Calculated properties

Formula  Space group  Theory  Calculated smallest direct gap [eV]
B4P3As  Amm2, #38  HSE06 hybrid DFT  1.982